DFT results

1. CH3O(ads) → CH3(ads) + O(ads) on the Mo(111) surface: harmonic transition-state theory on optB88-vdW//rev-vdW-DF2 (remark: the same calculation in rev-vdW-DF2 missed its lab check on barriers) log10 of the forward rate constant in s⁻¹ (200 °C) 0.3, log10 of the forward rate constant in s⁻¹ (300 °C) 2.5, log10 of the forward rate constant in s⁻¹ (400 °C) 4.0, log10 of the backward rate constant in s⁻¹ (300 °C, per site at unit coverages) -6.5
2. N2O(ads) → NO(ads) + N(ads) on the Ru(0001) surface: harmonic transition-state theory on optB88-vdW//rev-vdW-DF2 (remark: the same calculation in rev-vdW-DF2 missed its lab check on barriers) log10 of the forward rate constant in s⁻¹ (200 °C) 12.2, log10 of the forward rate constant in s⁻¹ (300 °C) 12.4, log10 of the forward rate constant in s⁻¹ (400 °C) 12.4, log10 of the backward rate constant in s⁻¹ (300 °C, per site at unit coverages) -6.6, log10 of the reaction probability per collision from the gas (300 °C) 0.0